detailed balance with unit sticking on r2SCAN+rVV10//rev-vdW-DF2 run on CH3N(CH3)CH2CHNCH3 adsorbed on Al-terminated Ni2Al3(10-11) (remark: the same calculation in rev-vdW-DF2 missed its lab check on binding energies) finished: log10 of the thermal desorption rate constant k_des in s⁻¹ at 200 °C = -13.9, log10 of the thermal desorption rate constant k_des in s⁻¹ at 300 °C = -8.1, log10 of the thermal desorption rate constant k_des in s⁻¹ at 400 °C = -4.0